DFT results

We ran DFT (r2SCAN) on HfIn₂MgO₆ (R3) (uniaxial strain ε = -1.5% along [11-20]) and found that its computed bandgap is 3.26 eV.
When Sc5YO9 (P31m) is calculated with WC, the computed direct gap E_g,dir is 3.479 eV.
We ran DFT-PBEsol on high-temperature hexagonal barium aluminate (+1.5% strain along [1-100], no Poisson relaxation) (remark: without LO-TO splitting) and found that its highest Γ-point phonon frequency is 954 cm^-1.
When GaNi₂Ag (P4/mmm) is calculated with DFT-PBEsol, the elastic stiffness c33 is 220.9 GPa, the elastic stiffness c44 is 108.5 GPa, the ν_H is 0.319, the polycrystalline longitudinal sound velocity is 5.258 km/s, the polycrystalline shear wave velocity is 2.713 km/s and the Debye temperature from elastic constants is 388.3 K.
We ran hybrid DFT (HSE06) on calcium zirconate (R3c) and found that its computed bandgap is 6.13 eV.
We ran DFT (r2SCAN) on RuTa₂ (P4/mmm) and found that its length of lattice vector a is 3.195 Å, its c is 9.675 Å, its density is 15.57 g/cc and its average nearest-neighbor distance is 2.762 Å.
We ran DFT (r2SCAN) on MgAgSn (F-43m) and found that its ΔH_f is -0.15 eV atom⁻¹.
We ran MS1 on ordered Ba₀.₅Sr₀.₅ (Pm-3m) and found that its computed bandgap is 0.00 eV.
When In4BAs2PSb2 (Cm) (-2.4% biaxial strain in the (001) plane, other dimensions held) is calculated with DFT-PBEsol, the energy difference ΔE with respect to the unstrained lattice is 13.73 meV/atom and the direction-averaged in-plane stress σ_ip (positive for tension) is -3.657 GPa.
We ran DFT-PBEsol on GaRuMg₂ (P6₃/mmc) and found that its lowest optical-branch frequency at the BZ center (negative for an imaginary mode) is 83.58 cm^-1.
We ran AM05 on TiYLa₂ (Pmmm) (lattice fixed to that of La₂YSc) (remark: doubtful: it relaxed to a cell whose proportions differ from the given one's by over 8%) and found that its near-Fermi-level density of states (DOS, window half-width ≈ 0.2 eV) is 1.490 states/eV per atom and its avg. Fermi velocity v_F is 2.458 10⁵ m/s.
We ran hybrid DFT (HSE06) on PbGa₂HgCl₄ (C2/m) and found that its volume per atom is 30.3 Å^3/atom.
When Mg3ZnO2S2 (Pmm2) is calculated with SevenNet-0 (machine-learned potential), the highest Γ-point phonon frequency of the simulation cell is 589.5 cm^-1.
When LiMoOsAl (F-43m) (+2.4% biaxial strain in the (001) plane, other dimensions held) is calculated with DFT (r2SCAN), the near-Fermi-level density of states (DOS, window half-width ≈ 0.2 eV) is 0.101 states/eV per atom, the energy difference ΔE with respect to the unstrained lattice is 20.76 meV/atom and the direction-averaged in-plane stress σ_ip (positive for tension) is 9.540 GPa.
When Al₆As₅Sb (Pmm2) is calculated with B3PW91, the computed direct gap E_g,dir is 2.017 eV.
When ordered CdS₀.₄Se₀.₆ (R3m) (+1% (0001) biaxial strain) is calculated with hybrid DFT (HSE06), the computed bandgap is 1.54 eV.
We ran PET-OMAD-S+D3(BJ) (machine-learned potential) on ordered Mg₀.₅Cd₀.₂₅Zn₀.₂₅Te (I-42m) and found that its lowest optical-branch frequency at the BZ center (negative for an imaginary mode) is 38.52 cm^-1, its orientation-averaged phonon thermal conductivity at 300 K is 4.359 W/m·K, its in-plane (⊥ c) lattice thermal conductivity at 300 K is 4.635 W/m·K, its κ_ph ∥ c at 300 K is 3.806 W/m·K and its direction-averaged lattice contribution to the thermal conductivity at 300 K with every element isotopically pure is 4.437 W/m·K.
We ran OFR2 on Ga₄LuN₅ (I4/m) and found that its orientationally averaged effective hole mass (harmonic average) is 0.402 m₀.
When Ag₂BaSiS₂Te₂ (C2) (+0.8% (001) biaxial strain) is calculated with hybrid DFT (HSE06), the longest Si–X distance (X = first-shell neighbor) is 2.115 Å and the lattice strain perpendicular to the (001) planes is -0.460 %.
We ran vdW-DF2 on ordered BaLaCuS₂Te₀.₅Se₀.₅ (Amm2) and found that its ΔH_f is -1.79 eV atom⁻¹.
When cobalt phosphoselenide (P2₁3) (lattice fixed to that of RhPSe) is calculated with DFT (r2SCAN), the computed bandgap is 0.94 eV.
When Ba2Lu2AgAuSe2Te4 (Amm2) is calculated with PET-OMAD-S (machine-learned potential), the volume per atom is 28.6 Å^3/atom.
We ran PET-OMat-S (machine-learned potential) on HgCu₂BrCl₂I (P1) (-0.8% (001) biaxial strain) and found that its volume per atom is 28.4 Å^3/atom.
When LaSrSbS (R3m) is calculated with DFT (r2SCAN), the orientationally averaged effective hole mass (harmonic average) is 0.462 m₀.
We ran WC on NbLaCa₂O₆ (R-3) and found that its electron effective mass m* is 0.98 m₀.
We ran hybrid DFT (HSE06) on NiMg₂O₃ (Immm) (uniaxial strain ε = -0.5% along [100]) and found that its highest Γ-point phonon frequency of the simulation cell is 582.2 cm^-1, its maximum atom-resolved spin moment is 1.717 Bohr magnetons, its energy difference ΔE with respect to the unstrained lattice is 0.226 meV/atom and its uniaxial stress σ (positive in tension) is -1.593 GPa.
When Ti₇Ge (Pm-3) (lattice fixed to that of V₇Ge) is calculated with PET-OMat-S (machine-learned potential) (remark: without LO-TO splitting), the highest Γ-point phonon frequency is 335 cm^-1.
When ordered Mg₀.₂Zn₀.₈Se₀.₆Te₀.₄ (Cm) is calculated with DFT (r2SCAN), the electron effective mass m* is 0.14 m₀.
When Al₂In₂NP₃ (Amm2) (-3% (001) biaxial strain) is calculated with DFT-PBEsol, the energy difference ΔE with respect to the unstrained lattice is 12.65 meV/atom and the direction-averaged in-plane stress σ_ip (positive for tension) is -3.506 GPa.
We ran DFT (r2SCAN) on SnTlAgCl₃F₃ (P1) (remark: doubtful) and found that its orientationally averaged effective hole mass (harmonic average) is 4.205 m₀.
We ran PBE0 on CaPtAs2O8 (C2/m) (+2% biaxial strain in the (001) plane, other dimensions held) and found that its computed direct gap E_g,dir is 4.142 eV, its energy difference ΔE with respect to the unstrained lattice is 6.511 meV/atom and its direction-averaged in-plane stress σ_ip (positive for tension) is 3.871 GPa.
We ran r2SCAN-L on GaZnIr₂ (P4/mmm) and found that its near-Fermi-level density of states (DOS, window half-width ≈ 0.2 eV) is 0.218 states/eV per atom and its avg. Fermi velocity v_F is 9.946 10⁵ m/s.